{"compound": "β-Ga2O3", "system": "aluminum–fluorine complex (Al_Ga–F_O), charge +1, on the Ga site with 6 O at 1.94 to 2.07 Å and the O site with 3 Ga at 1.84 to 1.94 Å, atom: Ga with 3 O at 1.80 to 1.82 Å and 1 F at 1.95 Å, 2.0 Å from the defect", "method": "r2SCAN ΔSCF", "remark": "such values missed their lab check, which had only other elements", "Ga 2p XPS chemical shift vs. the equivalent site in the defect-free crystal [eV]": 1.04, "Ga 2p core-level shift with respect to the site-averaged pristine bulk value [eV]": 1.09, "initial-state contribution to the Ga 2p core-level shift relative to the same site in the perfect crystal [eV]": 0.96, "core-hole screening component of the gallium 2p XPS chemical shift vs. the same crystallographic site in the defect-free crystal [eV]": 0.08}